First-principles data

* Ti₄CoZn₃ in P4/mmm: r²SCAN+rVV10 enthalpy of formation -0.23 eV/atom
* MgBH5 in C2/c: DFT (PBEsol) enthalpy of formation -0.15 eV/atom
* NaSbSe₂ in C2/c: DFT (PBEsol) enthalpy of formation -0.63 eV/atom
* SrSbO₃ in C2/m: SevenNet-l3i5 (machine-learned potential) enthalpy of formation -2.03 eV/atom
* Li5NI2 in Immm: hybrid DFT (HSE06) enthalpy of formation -0.93 eV/atom
* Co₃Pt₇ in C2/m: MACE-MPA-0 (machine-learned potential) enthalpy of formation -0.07 eV/atom
* TiCr₂RuC₂ in P6₃/mmc: DFT (PBEsol) enthalpy of formation -0.31 eV/atom
* PbS2 in I4/mcm: SCAN+rVV10 enthalpy of formation -0.41 eV/atom
* CrZrNbN₃ in I4mm: hybrid DFT (HSE06) (remark: doubtful: it includes the strain energy of another functional's geometry) enthalpy of formation -1.12 eV/atom
* ScTaP₂ in P4/mmm: RPA@r²SCAN enthalpy of formation -1.04 eV/atom
* Ti₈Ir in I4/mmm: DFT (PBEsol) enthalpy of formation -0.20 eV/atom
* Ta2CoNiSi2 in R-3m: hybrid DFT (HSE06) enthalpy of formation 0.01 eV/atom
* RuIrNi3Al5 in P4mm: DFT (LDA) (remark: doubtful: it includes the strain energy of another functional's geometry) enthalpy of formation -0.73 eV/atom
* MnAl₂Ge in P6₃/mmc: RPA@r²SCAN (remark: doubtful: it includes the strain energy of another functional's geometry) enthalpy of formation -0.15 eV/atom
* Pb3Cd3SeTe5 in Cm: DFT (r2SCAN) (remark: doubtful: it includes the strain energy of another functional's geometry) enthalpy of formation -0.45 eV/atom
* Sb₆WO₁₂ in R3̄: hybrid DFT (HSE06) enthalpy of formation -1.47 eV/atom
* Gd₄SnPTe₂ in Imma, C2/m order with 62% unlike pairs: DFT (r2SCAN) enthalpy of formation -1.40 eV/atom
* Ag₂PbSnO₄ in P6̄m2: rSCAN (remark: doubtful: it includes the strain energy of another functional's geometry) enthalpy of formation -0.74 eV/atom
* HfTi₃Mo₂Ge₄ in Amm2: DFT (PBEsol) enthalpy of formation -0.62 eV/atom
* PdFe₅B₂ in Immm, spins ferromagnetic: DFT (r2SCAN) enthalpy of formation -0.02 eV/atom
* C₁₂H₁₆ZnN₂S₈ in C2/m: HSE06+D3(BJ) (remark: doubtful: it includes the strain energy of another functional's geometry) enthalpy of formation -0.04 eV/atom
* RuVMo₂N₂ in Amm2: SCAN+rVV10 (remark: doubtful: it includes the strain energy of another functional's geometry) enthalpy of formation -0.28 eV/atom
* PtIrNi in P3m1: r²SCAN+rVV10 (remark: doubtful: it includes the strain energy of another functional's geometry) enthalpy of formation 0.07 eV/atom
* Pb3Y2MoO9 in P-3m1: hybrid DFT (HSE06) enthalpy of formation -2.15 eV/atom
* Y₄RhTe₃ in Cmmm: DFT (r2SCAN) enthalpy of formation -1.39 eV/atom
* Ag3Zn in Fm-3m: hybrid DFT (HSE06) (remark: doubtful: it includes the strain energy of another functional's geometry) enthalpy of formation 0.01 eV/atom
* Ba₄IrSe₆ in R3̄c: DFT (r2SCAN) enthalpy of formation -1.73 eV/atom
* Ca₄O₂TeSe in Amm2: DFT (LDA) (remark: doubtful: it includes the strain energy of another functional's geometry) enthalpy of formation -2.45 eV/atom
* Rh₂CoAl₂ in I4/mmm: optB86b-vdW (remark: doubtful: it includes the strain energy of another functional's geometry) enthalpy of formation -0.42 eV/atom
* Cr4Al23 in P63/mmc: SevenNet-0 (machine-learned potential) enthalpy of formation -0.15 eV/atom
* SrCu₃InTe₄ in Ama2: DFT (PBEsol) enthalpy of formation -0.44 eV/atom
* CuAuAgIn in F-43m: BLYP enthalpy of formation 0.03 eV/atom